DFT results

Q: What does r²SCAN give for a (100)-oriented tetragonal Ag1 Bi1 O1 Te1 surface (P4/nmm)?
A: The E<sub>surf</sub> is 0.4 J m-2.

Task: estimate the r2SCAN+rVV10 result for a (10-1)-oriented monoclinic Cd2 Hg2 Te5 Zn1 surface (C2).
Answer: E<sub>surf</sub> 0.4 J m-2

Q: What does r²SCAN give for a (10-10)-oriented MAX-phase Nb<sub>2</sub>GaC surface?
A: The E<sub>surf</sub> is 2.0 J m-2.

Task: estimate the r²SCAN result for a (100)-oriented orthorhombic Pt1 Te1 Y4 surface (Pnma).
Answer: E<sub>surf</sub> 0.9 J m-2

Q: What does GGA-PBEsol give for a (100)-oriented CsCl-type OsAl surface?
A: The E<sub>surf</sub> is 3.0 J m-2.

Q: What does r2SCAN+rVV10 give for a (011)-oriented orthorhombic Ba2 K1 O1 surface (Cmme)?
A: The E<sub>surf</sub> is 0.2 J m-2.

Task: estimate the r²SCAN result for a (100)-oriented tetragonal Ni4 Si7 Ti4 surface (I4/mmm) (NSP calculation).
Answer: E<sub>surf</sub> 2.0 J m-2

Q: What does r²SCAN give for a (010)-oriented monoclinic B2 Er2 Na2 O10 Se1 surface (P2<sub>1</sub>/c)?
A: The E<sub>surf</sub> is 0.9 J m-2.